r2SCAN+rVV10 gives C<sub>17</sub>H<sub>16</sub>O<sub>3</sub> (space group No. 4) a distance to the next valence band of 0.00 eV.